First-principles data

Formula; Space group; System; Theory; Remark; Result
InAs; -; (110) film, about 9 Å thick; PBE+D3(BJ); -; E_vac − E_VBM 4.88 eV
Mg2Zn; P-62m; (10-10) surface, 18.5 Å film; WC; -; work function 3.02 eV
rhombohedral PtPdTe2; R3m, rhombohedral; (11-20) slab, 4.0 Å film; PBE; -; "nearest-neighbor distance averaged over all atoms 2.564 Å; height difference between the highest and lowest nuclei in the film 3.754 Å; separation of the closest pair of atoms 2.539 Å"
trigonal ordered Hg0.5Zn0.5Se0.5Te0.5; P3m1, trigonal; (11-20) slab, 8.5 Å film; PBEsol; -; electron affinity 4.05 eV
orthorhombic MoGe2; -; (010) slab, 5.2 Å film; PBE; -; work function 4.55 eV
monoclinic ordered Ga0.8Al0.2Sb; Cm, monoclinic; Ge(Sb) center (site 3 of 5), 1 in 15; PBEsol; -; "length of lattice vector a 7.467 Å; b 4.314 Å; c lattice constant 17.73 Å; mean dopant-site bond length (CN = 4) 2.457 Å; relative change in mean atomic volume -1.575 %"
trigonal SnMg3Si2N6; P31m, trigonal; -; PBE; -; bulk modulus B 139 GPa
Li2ClBr; P3m1; (11-20) surface, 16.0 Å film; PBE; doubtful: it includes the strain energy of another functional's geometry; surface energy γ 0.16 J/m2